DFT results

Crystal & Space group & Case & Theory & Remark & Enthalpy of formation [eV atom⁻¹] & expt. \\
\hline
Ga$_3$Cu$_3$Ti$_2$Hf & Amm2, no. 38 & - & OFR2 & doubtful: it includes the strain energy of another functional's geometry & -0.3 & - \\
Mo$_2$TaHfZr$_4$C$_8$ & C2/m, no. 12 & - & r2SCAN & - & -0.8 & - \\
α-SrSiO3 & C2/c & - & HSE06 & - & -3.1 & formation enthalpy -1633.9 kJ/mol, or -3.3868 eV/atom (298 K) \\
VYGe & P4/nmm, no. 129 & - & r2SCAN & - & -0.7 & - \\
Fe$_3$Zr$_2$Si & P6$_3$/mmc, no. 194 & - & N12 & doubtful: it includes the strain energy of another functional's geometry & -0.6 & - \\
ZrHfS & Imm2, no. 44 & - & PET-OMat-S (machine-learned potential) & - & -1.1 & - \\
scheelite-type CsTcO4 & I41/a & - & PBEsol & - & -1.8 & - \\
Ni$_6$Rh$_3$V$_2$Ta & C2/m, no. 12 & - & PET-OMat-S (machine-learned potential) & - & -0.3 & - \\
AlCuCoTa & P4mm, no. 99 & - & HSE06 & doubtful: it includes the strain energy of another functional's geometry & -0.1 & - \\
Au$_4$BaAs$_2$ & C2/m, no. 12 & - & r2SCAN & - & -0.4 & - \\
Ba2MnCrP4O14 & P1 & - & HSE06 & - & -2.7 & - \\
GaInSSe$_2$ & R3m, no. 160 & nanosheet, 1-layer slab & PET-OMat-S+D3(BJ) (machine-learned potential) & - & -0.5 & - \\
TiSb$_4$ & Cmmm, no. 65 & - & optB88-vdW & doubtful: it includes the strain energy of another functional's geometry & 0.0 & - \\
Sr$_2$AsCl & R-3m, no. 166 & - & r2SCAN+SOC & doubtful: it includes the strain energy of another functional's geometry & -2.0 & - \\
CdSnZn2Te4 & C2/m & - & PBEsol & - & -0.2 & - \\
Ru$_2$Ba$_2$AsPF$_2$ & Imma, no. 74 & - & PET-MAD-S 1.6 (machine-learned potential) & - & -2.2 & - \\
HfSr$_2$S$_4$ & Pbam, no. 55 & - & HSE06 & - & -2.1 & - \\
L1₂-ordered AgPt$_3$ & - & - & HSE06 & doubtful: it includes the strain energy of another functional's geometry & 0.0 & - \\
Al$_6$CuNiPt$_2$ & P3m1, no. 156 & - & HSE06 & doubtful: it includes the strain energy of another functional's geometry & -0.8 & - \\
Zn$_2$Cs$_2$STe$_2$ & C2/m, no. 12 & - & PET-OMat-S (machine-learned potential) & - & -0.8 & - \\
AlVF$_5$ & Immm, no. 71 & - & r2SCAN+D3(BJ)-ATM & doubtful: it includes the strain energy of another functional's geometry & -3.5 & - \\
CrTl$_2$NaCl$_6$ & P-3m1, no. 164 & - & HSE06 & - & -1.4 & - \\
AuIn$_3$ & Fm-3m, no. 225 & - & HSE06 & doubtful: it includes the strain energy of another functional's geometry & 0.0 & - \\
MgCd2Se2Te & P3m1 & - & HSE06 & - & -0.9 & - \\